Calculated properties

ZrSi2 (space group Cmcm), F trapped at a vacancy of Si, the lowest of the inequivalent Si sites; DFT (r2SCAN) (remark: not checked against measurements); log10 of the vacancy concentration per host atom required to trap 50% of the F at 100 °C: -26.6; log10 of the vacancy concentration per host atom required to trap 50% of the F at 400 °C: -15.1; log10 of the vacancy concentration per host atom required to trap 50% of the F at 800 °C: -9.8
ZrB2 (space group P6/mmm), F trapped at a vacancy of B; RPBE on rescaled r2SCAN geometries (remark: not checked against measurements); log10 of the vacancy concentration per host atom required to trap 50% of the F at 100 °C: -45.0; log10 of the vacancy concentration per host atom required to trap 50% of the F at 400 °C: -25.2; log10 of the vacancy concentration per host atom required to trap 50% of the F at 800 °C: -16.0